Simulation summary

Crystal, System, Method, Remark, Quadrupole coupling C_Q of ⁶⁷Zn [MHz]
amorphous InGaZnO4 of low density (5.24 g/cm³), "Zn atom (bonded to 4 O; 2.82 Å from the defect) at interstitial H (charge -1; as a hydroxyl; nearest metals In at 2.4 Å, In at 2.5 Å, Zn at 2.6 Å, Zn at 2.8 Å and Ga at 3.1 Å)", HSE06 on r2SCAN geometries, "such values missed their lab check; a learned potential made the glass; metals trap two of the electrons, and in HSE06 such forms are almost never as stable as charge +1; includes a lasting rearrangement of the glass", 19.5